DFT results

trigonal YSi$_{3}$O$_{2}$ (P-3m1, No. 164) | hybrid DFT (HSE06) | calculated energy gap: 1.3 eV
cubic Si$_{5}$Se$_{6}$ (F-43m, No. 216) | HSE06 with spin-orbit coupling | calculated energy gap: 2.0 eV
In2SnO5 (Pnma) | hybrid DFT (HSE06) | calculated energy gap: 2.6 eV
rock-salt MgS (Fm-3m) | DD-r2SCANH | calculated energy gap: 4.7 eV